Calculated properties

Crystal; System; Functional; Y-Cl separation at the saddle point (bond formed in the reaction) [Å]; O-H distance at the transition state (a bond that the reaction forms, shorter of two) [Å]; O-H distance at the transition state (a bond that the reaction forms, longer of two) [Å]; Cl-H separation at the saddle point (bond broken in the reaction) [Å]; O-H separation at the saddle point (bond broken in the reaction) [Å]; Length of the shortest of 3 scissile O-Y bonds in the transition-state geometry [Å]
hydroxylated bixbyite Y2O3(111), with 3.1 bridging OH per nm²; etch step *Y + *OH + HCl(g) + H2O(g) → *Y-Cl + H2O(g) + H2O(g) (HCl turning OH into H2O, with H2O as the proton's relay), lateral cell area of 1.94 nm²; r2SCAN+rVV10; 3.30; 1.30; 1.38; 1.43; 1.14; 2.40